{"formula": "orthorhombic TlCrO3", "sg": "Pnma", "xc": "r2SCAN+U", "electron effective mass along the b axis [m_e]": 0.35, "electron mass parallel to the a-axis [m_e]": 0.38, "electron effective mass along c [m_e]": 0.39}
{"formula": "monoclinic KBiP4O12", "sg": "P21", "xc": "DFT-r2SCAN", "electron mass 6° off the [10−1] direction [m_e]": 1.7, "electron effective mass along the b axis [m_e]": 2.4, "electron mass 11° off the [101] direction [m_e]": 4.9}
{"formula": "monoclinic C7H6N4Zn", "sg": "C2/c", "xc": "r2SCAN+rVV10", "electron effective mass at 18° from the normal to the bc plane [m_e]": 2.2, "electron effective mass along the b axis [m_e]": 2.5, "electron effective mass along a direction 18° from [001] [m_e]": 3.4}
{"formula": "rhombohedral ordered Hf0.5Ti0.5F3", "sg": "R-3m", "xc": "r2SCAN+U", "electron effective mass in the ab plane [m_e]": 2.2, "electron effective mass along c [m_e]": 2.4}
{"formula": "monoclinic Rb3NpSb2Te6", "sg": "C2/m", "xc": "r2SCAN+rVV10", "electron mass parallel to the a-axis [m_e]": 0.43, "electron effective mass along the b axis [m_e]": 0.44, "out-of-plane (⊥ ab) electron effective mass m* [m_e]": 9.7}
{"formula": "monoclinic BaGe2F6", "sg": "C2/c", "xc": "DFT-r2SCAN", "electron effective mass along the b axis [m_e]": 1.6, "electron effective mass along a direction 12° from [001] [m_e]": 2.3, "electron effective mass at 12° from the normal to the bc plane [m_e]": 4.3}
{"formula": "monoclinic Li3HoBi2S6", "sg": "C2/m", "xc": "DFT-r2SCAN", "electron effective mass in a direction tilted 2 degrees from the a axis [m_e]": 0.34, "electron effective mass along the b axis [m_e]": 0.37, "me* (2° from c*) [m_e]": 4.5}
{"formula": "triclinic C14H23NO2", "sg": "P-1", "xc": "r2SCAN+rVV10", "electron effective mass in a direction tilted 10 degrees from the a axis [m_e]": 3.3, "me* (13° from c*) [m_e]": 6.0, "conduction-band effective mass 4° off the ac-plane normal [m_e]": 15}